First-principles data

Formula	Symmetry	Case	Theory	Formation energy of a 5 nm particle, from slabs that a learned potential relaxed and DFT didn't [eV per atom]
MnPd₂	Pnma	-	r2SCAN, with faces that a learned potential relaxed and DFT didn't	-0.244
ZrGe (zirconium monogermanide)	Pnma	-	r2SCAN+rVV10, with faces that a learned potential relaxed and DFT didn't	-0.655
HgZnSn₂As₄	I-4	face: (0 0 1)	r2SCAN+rVV10, with faces that a learned potential relaxed and DFT didn't	0.014
CaRe2O8	P-3m1	face: (0 0 1)	r2SCAN, with faces that a learned potential relaxed and DFT didn't	-2.113
G-phase Hf₆Co₁₆Si₇	-	-	r2SCAN, with faces that a learned potential relaxed and DFT didn't	-0.340
ZrTaN2	P4/mmm	face: (0 0 1)	r2SCAN, with faces that a learned potential relaxed and DFT didn't	-1.249
Zn₂Sn₂As₃N	C2	face: (1 1 0)	r2SCAN+rVV10, with faces that a learned potential relaxed and DFT didn't	0.008
Cu2GaAlTe4	I-4	-	r2SCAN+rVV10, with faces that a learned potential relaxed and DFT didn't	-0.242
YIn(BO₃)₂	R-3	-	r2SCAN, with faces that a learned potential relaxed and DFT didn't	-2.714
ScB₁₂ (scandium dodecaboride)	Fm-3m	face: (1 0 0)	r2SCAN, with faces that a learned potential relaxed and DFT didn't	-0.042
Cu₂GaBSe₄	I-4	-	r2SCAN+rVV10, with faces that a learned potential relaxed and DFT didn't	-0.280
K₂HgTe₂	Ibam	-	r2SCAN+rVV10, with faces that a learned potential relaxed and DFT didn't	-0.809
Co₈Pt	I4/mmm	-	r2SCAN, with faces that a learned potential relaxed and DFT didn't	0.211
BiInO₂	P6₃/mmc	-	r2SCAN+rVV10, with faces that a learned potential relaxed and DFT didn't	-1.290
MgZn₃Se₄	I-42m	face: (1 0 0)	r2SCAN+rVV10, with faces that a learned potential relaxed and DFT didn't	-0.863
BaMn₃O₆	C2/m	-	r2SCAN, with faces that a learned potential relaxed and DFT didn't	-2.217
TaRhSi	Pnma	-	r2SCAN, with faces that a learned potential relaxed and DFT didn't	-0.552
SrNiZn	C2/m	-	r2SCAN, with faces that a learned potential relaxed and DFT didn't	0.000
SrGa₂O₄ (strontium gallate)	P2₁/c	-	r2SCAN, with faces that a learned potential relaxed and DFT didn't	-2.307
Sr₂WO₅	Pnma	-	r2SCAN+rVV10, with faces that a learned potential relaxed and DFT didn't	-2.920
Na₄ZrS₄	P4₂/nmc	face: (0 0 1)	r2SCAN+rVV10, with faces that a learned potential relaxed and DFT didn't	-1.404
HoAuIn	P-62m	face: (0 0 1)	r2SCAN, with faces that a learned potential relaxed and DFT didn't	-0.622
Sr₂SiTe₂S₂	P2₁/m	-	r2SCAN+rVV10, with faces that a learned potential relaxed and DFT didn't	-1.434